Calculated properties

Task: estimate the PET-MAD-S 1.6 (machine-learned potential) result for ordered Hf2In0.5Al0.5 (Cmmm, no. 65).
Answer: ΔHf -0.22 eV atom⁻¹